Computed values

| Compound | Symmetry | Theory | Result |
|---|---|---|---|
| TiAl | Cmcm | DFT-r2SCAN | field gradient Vzz (Ti) -4.40 ×10²¹ V/m²; field gradient's asymmetry (Ti) 0.32; quadrupole coupling size (Ti) 26.2 MHz; highest NQR line (Ti) 5.57 MHz; field gradient Vzz (Al) 2.07 ×10²¹ V/m²; field gradient's asymmetry (Al) 0.13 |
| Ca2Cu4In3 | Cmce | DFT-r2SCAN | field gradient Vzz (Ca) 1.61 ×10²¹ V/m²; field gradient's asymmetry (Ca) 0.23; quadrupole coupling size (Ca) 1.58 MHz; highest NQR line (Ca) 0.338 MHz |
| Sr4MgRu3O12 | Im-3m | DFT-r2SCAN | field gradient Vzz (Sr) -1.94 ×10²¹ V/m²; field gradient's asymmetry (Sr) 0.53; quadrupole coupling size (Sr) 14.3 MHz; highest NQR line (Sr) 2.33 MHz; field gradient Vzz (Mg) -0.41 ×10²¹ V/m²; field gradient's asymmetry (Mg) 0.00 |
| NiGa2S4 | C2 | DFT-r2SCAN | field gradient Vzz (Ni) 6.69 ×10²¹ V/m²; field gradient's asymmetry (Ni) 0.69; quadrupole coupling size (Ni) 26.2 MHz; highest NQR line (Ni) 14.1 MHz; field gradient Vzz (Ga) -0.60 ×10²¹ V/m²; field gradient's asymmetry (Ga) 0.84 |
| NaUBr4 | C2/m | r2SCAN+rVV10 | field gradient Vzz (Na) 0.44 ×10²¹ V/m²; field gradient's asymmetry (Na) 0.46; quadrupole coupling size (Na) 1.11 MHz; highest NQR line (Na) 0.576 MHz |
| PbTiO3 | P2/c | DFT-r2SCAN | field gradient Vzz (Pb) -31.2 ×10²¹ V/m²; field gradient's asymmetry (Pb) 0.35; field gradient Vzz (Ti) -3.21 ×10²¹ V/m²; field gradient's asymmetry (Ti) 0.59; quadrupole coupling size (Ti) 19.2 MHz; highest NQR line (Ti) 3.96 MHz |
| MnSn2S4 | Imma | DFT-r2SCAN | field gradient Vzz (Mn) 1.95 ×10²¹ V/m²; field gradient's asymmetry (Mn) 0.48; quadrupole coupling size (Mn) 15.6 MHz; highest NQR line (Mn) 4.49 MHz |
| NaYb(CO3)2 | Pmc21 | DFT-r2SCAN | field gradient Vzz (Na) 1.48 ×10²¹ V/m²; field gradient's asymmetry (Na) 0.63; quadrupole coupling size (Na) 3.71 MHz; highest NQR line (Na) 1.98 MHz |
| MgRhSb | Pnma | DFT-r2SCAN | field gradient Vzz (Mg) -1.54 ×10²¹ V/m²; field gradient's asymmetry (Mg) 0.70; quadrupole coupling size (Mg) 7.39 MHz; highest NQR line (Mg) 2.06 MHz; field gradient Vzz (Rh) 6.46 ×10²¹ V/m²; field gradient's asymmetry (Rh) 0.53 |
| KTl2WCl8 | P2/m | r2SCAN+U+rVV10 | field gradient Vzz (K) -1.57 ×10²¹ V/m²; field gradient's asymmetry (K) 0.86; quadrupole coupling size (K) 2.29 MHz; highest NQR line (K) 1.28 MHz; field gradient Vzz (Tl) 18.1 ×10²¹ V/m²; field gradient's asymmetry (Tl) 0.64 |
| C14H12F12I2N2 | P-1 | r2SCAN+rVV10 | field gradient Vzz (N) -7.27 ×10²¹ V/m²; field gradient's asymmetry (N) 0.04; quadrupole coupling size (N) 3.59 MHz; highest NQR line (N) 2.73 MHz; field gradient Vzz (I) 129 ×10²¹ V/m²; field gradient's asymmetry (I) 0.01 |
| ScPd2ZnGa2 | P-3m1 | DFT-r2SCAN | field gradient Vzz (Sc) -1.74 ×10²¹ V/m²; field gradient's asymmetry (Sc) 0.00; quadrupole coupling size (Sc) 9.25 MHz; highest NQR line (Sc) 1.98 MHz; field gradient Vzz (Pd) 5.56 ×10²¹ V/m²; field gradient's asymmetry (Pd) 0.00 |
| Ti6NbZn | P4/mmm | DFT-r2SCAN | field gradient Vzz (Nb) 0.90 ×10²¹ V/m²; field gradient's asymmetry (Nb) 0.00; quadrupole coupling size (Nb) 6.93 MHz; highest NQR line (Nb) 1.15 MHz; field gradient Vzz (Zn) 1.75 ×10²¹ V/m²; field gradient's asymmetry (Zn) 0.00 |
| In3VF6 | Pnnm | r2SCAN+U | field gradient Vzz (V) -9.22 ×10²¹ V/m²; field gradient's asymmetry (V) 0.09; quadrupole coupling size (V) 11.6 MHz; highest NQR line (V) 2.48 MHz |
| C8H24F6N2Tc | R-3 | r2SCAN+rVV10 | field gradient Vzz (N) -0.043 ×10²¹ V/m²; field gradient's asymmetry (N) 0.00; quadrupole coupling size (N) 0.021 MHz; highest NQR line (N) 0.016 MHz; field gradient Vzz (Tc) -0.107 ×10²¹ V/m²; field gradient's asymmetry (Tc) 0.00 |
| Eu2Be2SiO7 | P-421m | DFT-r2SCAN | field gradient Vzz (Be) -0.41 ×10²¹ V/m²; field gradient's asymmetry (Be) 0.65; quadrupole coupling size (Be) 0.530 MHz; highest NQR line (Be) 0.283 MHz; field gradient Vzz (Si) 0.75 ×10²¹ V/m²; field gradient's asymmetry (Si) 0.00 |